Calculated properties

Formula; Space group; Case; Theory; Remark; Work function [eV]; experiment
TiSn2TaS8; -; neutral V(S) (next to 1 Sn and 2 Ta) in a sheet, 36-atom cell; r2SCAN meta-GGA; doubtful; 5.49; -
In2GaN3; P-3m1; (10-10)-oriented surface, 5.5 Å film; vdW-DF; -; 4.96; -
Co3Zn; P-6m2; (11-20)-oriented surface, 7.5 Å film; r2SCAN meta-GGA; -; 4.38; -
Ni3Au2In2; R-3m; (0001) surface, 6.7 Å film; HSE06 hybrid DFT; -; 4.50; -
Ti4Mo; P2_1/m; (010)-oriented surface, 8.7 Å film; DFT (PBEsol); -; 4.36; -
CaMgLa2; P4/mmm; (110) surface, 14.1 Å film; HSE06 hybrid DFT; -; 2.87; -
Sc2Fe3Al; P6_3/mmc; (10-10)-oriented surface, 12.9 Å film; r2SCAN meta-GGA; doubtful; 3.55; -
Sc4TiIr5; P4/mmm; (110)-oriented surface, 4.4 Å film; HSE06 hybrid DFT; -; 3.97; -
MgCuSb; P6_3mc; (10-10)-oriented surface, 3.7 Å film; MS0; -; 4.44; -
CaLaCuGa; -; (110)-oriented film, about 10 Å thick, with Sr for the outermost Ca; vdW-DF; -; 1.81; -
HfCoSi; P4/nmm; (100)-oriented surface, 7.4 Å film; BEEF-vdW; -; 4.26; -
ScZrN2; R-3m; (11-20)-oriented surface, 9.6 Å film; DFT (PBEsol); -; 2.56; -
YPdNiIn; F-43m; (110)-oriented surface, 9.3 Å film; r2SCAN meta-GGA; -; 3.37; -
Ti3Au5; P4/mmm; (110) surface, 12.0 Å film; HSE06 hybrid DFT; -; 4.47; -
Ca2N2S; C2/c; (010)-oriented surface, 5.8 Å film; TM; -; 3.02; -
ZrPd2In; Fm-3m; (110)-oriented surface, 9.2 Å film; DFT (PBEsol); -; 4.02; -
Rb2RuCl5Br; I4mm; (100)-oriented surface, 14.1 Å film; WC; -; 5.60; -
Sc3GeN; P4/mbm; (100)-oriented surface, 9.1 Å film; r2SCAN+SOC; -; 2.59; -
Au; -; (0001)-oriented surface, 9.8 Å film; DFT (PBEsol); -; 5.25; Au (Fm-3m): work function 5.1 eV (photoelectric)
GdAuSn; P63mc; (10-10) surface, 12.1 Å film; r2SCAN meta-GGA; -; 4.72; -
Nb5VW4; P4/mmm; (110)-oriented surface, 9.0 Å film; DFT (PBEsol); -; 4.68; -
HfRuPdGa; I-4m2; (100)-oriented surface, 4.2 Å film; HSEsol; -; 4.14; -
CuZnBi; -; Sn substituting for Bi in a sheet, 1 in 8; MS-PBEl; doubtful; 3.90; -
Sc4Ru2PdGa; R-3m; (11-20)-oriented surface, 4.5 Å film; r2SCAN meta-GGA; -; 3.38; -